Calculated properties

DFT-r2SCAN gives the sodium thallium yttrium oxide Na4TlY3O8 (space group R-3m, No. 166) an avg. Bader vol. (Na) of 8.4 Å^3, an avg. Bader vol. (Tl) of 16.5 Å^3, an avg. Bader vol. (Y) of 12.4 Å^3 and an avg. Bader vol. (O) of 16.5 Å^3. DFT-r2SCAN gives Pd7GeSb2 (space group I4/mmm, No. 139) an avg. Bader vol. (Pd) of 17.3 Å^3, an avg. Bader vol. (Ge) of 13.9 Å^3 and an avg. Bader vol. (Sb) of 19.5 Å^3. r2SCAN+U predicts that the barium scandium uranium oxide Ba2ScUO6 (space group Fm-3m, No. 225) has an avg. Bader vol. (Ba) of 23.2 Å^3, an avg. Bader vol. (Sc) of 8.3 Å^3, an avg. Bader vol. (U) of 14.6 Å^3 and an avg. Bader vol. (O) of 14.2 Å^3. DFT-r2SCAN predicts that Sr2PdCu3Ga4 intermetallic (space group P-4m2, No. 115) has an avg. Bader vol. (Sr) of 18.4 Å^3, an avg. Bader vol. (Pd) of 22.1 Å^3, an avg. Bader vol. (Cu) of 18.3 Å^3 and an avg. Bader vol. (Ga) of 19.2 Å^3. DFT-r2SCAN predicts that the strontium rhodium niobium oxide Sr8Rh3NbO16 (space group I-42m, No. 121) has an avg. Bader vol. (Sr) of 16.5 Å^3, an avg. Bader vol. (Rh) of 10.7 Å^3, an avg. Bader vol. (Nb) of 8.6 Å^3 and an avg. Bader vol. (O) of 13.5 Å^3. DFT-r2SCAN gives Sc2MoMn intermetallic (space group P4mm, No. 99) an avg. Bader vol. (Sc) of 16.3 Å^3, an avg. Bader vol. (Mo) of 24.6 Å^3 and an avg. Bader vol. (Mn) of 20.2 Å^3. r2SCAN+rVV10 gives GeTe3 (space group Pmm2, No. 25) an avg. Bader vol. (Ge) of 23.2 Å^3 and an avg. Bader vol. (Te) of 32.3 Å^3. DFT-r2SCAN predicts that LaPd5In2 intermetallic (space group Immm, No. 71) has an avg. Bader vol. (La) of 19.7 Å^3, an avg. Bader vol. (Pd) of 19.8 Å^3 and an avg. Bader vol. (In) of 19.4 Å^3. DFT-r2SCAN predicts that the manganese vanadium sulfide MnV4S8 (space group F-43m, No. 216) has an avg. Bader vol. (Mn) of 13.2 Å^3, an avg. Bader vol. (V) of 9.3 Å^3 and an avg. Bader vol. (S) of 23.4 Å^3. r2SCAN+rVV10 predicts that Tl2PdBr3F (space group Amm2, No. 38) has an avg. Bader vol. (Tl) of 29.5 Å^3, an avg. Bader vol. (Pd) of 21.1 Å^3, an avg. Bader vol. (Br) of 33.5 Å^3 and an avg. Bader vol. (F) of 13.8 Å^3. r2SCAN+rVV10 predicts that Y2SiI2 (space group P-3m1) has an avg. Bader vol. (Y) of 16.4 Å^3, an avg. Bader vol. (Si) of 35.8 Å^3 and an avg. Bader vol. (I) of 46.6 Å^3. r2SCAN+rVV10 predicts that the cesium sodium manganese sulfide CsNaMnS3 (space group Cmcm, No. 63) has an avg. Bader vol. (Cs) of 36.5 Å^3, an avg. Bader vol. (Na) of 9.4 Å^3, an avg. Bader vol. (Mn) of 10.2 Å^3 and an avg. Bader vol. (S) of 31.3 Å^3. r2SCAN+rVV10 predicts that C6H13ClN2 (space group Cmc2_1, No. 36) has an avg. Bader vol. (C) of 7.8 Å^3, an avg. Bader vol. (H) of 5.6 Å^3, an avg. Bader vol. (N) of 10.4 Å^3 and an avg. Bader vol. (Cl) of 33.4 Å^3. DFT-r2SCAN predicts that Fe6GeB2 (space group Immm, No. 71) has an avg. Bader vol. (Fe) of 10.5 Å^3, an avg. Bader vol. (Ge) of 14.1 Å^3 and an avg. Bader vol. (B) of 8.3 Å^3. DFT-r2SCAN gives Ta3Ru2Pt intermetallic (space group Cmmm, No. 65) an avg. Bader vol. (Ta) of 13.5 Å^3, an avg. Bader vol. (Ru) of 17.5 Å^3 and an avg. Bader vol. (Pt) of 20.0 Å^3. DFT-r2SCAN predicts that the bismuth copper tin sulfide Bi2CuSnS5 (space group Cmc2_1, No. 36) has an avg. Bader vol. (Bi) of 23.5 Å^3, an avg. Bader vol. (Cu) of 13.6 Å^3, an avg. Bader vol. (Sn) of 18.5 Å^3 and an avg. Bader vol. (S) of 25.7 Å^3. DFT-r2SCAN predicts that Ca8MgPt2 intermetallic (space group C2/m, No. 12) has an avg. Bader vol. (Ca) of 20.2 Å^3, an avg. Bader vol. (Mg) of 71.1 Å^3 and an avg. Bader vol. (Pt) of 60.0 Å^3. DFT-r2SCAN predicts that EuAu3In3 intermetallic (space group Pmmn, No. 59) has an avg. Bader vol. (Eu) of 21.5 Å^3, an avg. Bader vol. (Au) of 26.1 Å^3 and an avg. Bader vol. (In) of 20.6 Å^3. DFT-r2SCAN predicts that the neodymium tantalum oxide NdTaO4 (space group P2_1/c, No. 14) has an avg. Bader vol. (Nd) of 16.2 Å^3, an avg. Bader vol. (Ta) of 9.1 Å^3 and an avg. Bader vol. (O) of 13.5 Å^3. DFT-r2SCAN gives CaZn2Al3 (space group P6/mmm) an avg. Bader vol. (Ca) of 14.7 Å^3, an avg. Bader vol. (Zn) of 22.1 Å^3 and an avg. Bader vol. (Al) of 17.6 Å^3. DFT-r2SCAN gives LaPdGeSi (space group Cmcm) an avg. Bader vol. (La) of 22.0 Å^3, an avg. Bader vol. (Pd) of 20.5 Å^3, an avg. Bader vol. (Ge) of 23.9 Å^3 and an avg. Bader vol. (Si) of 15.0 Å^3. DFT-r2SCAN gives FeRhPd2 intermetallic (space group Pmmn, No. 59) an avg. Bader vol. (Fe) of 10.6 Å^3, an avg. Bader vol. (Rh) of 15.4 Å^3 and an avg. Bader vol. (Pd) of 15.3 Å^3. r2SCAN+U gives the calcium manganese vanadium oxide Ca2MnVO6 (space group P2_1/m, No. 11) an avg. Bader vol. (Ca) of 11.1 Å^3, an avg. Bader vol. (Mn) of 7.7 Å^3, an avg. Bader vol. (V) of 6.1 Å^3 and an avg. Bader vol. (O) of 12.1 Å^3. DFT-r2SCAN gives the cesium iridium fluoride Cs3IrF7 (space group P4/mbm, No. 127) an avg. Bader vol. (Cs) of 34.8 Å^3, an avg. Bader vol. (Ir) of 11.9 Å^3 and an avg. Bader vol. (F) of 15.7 Å^3.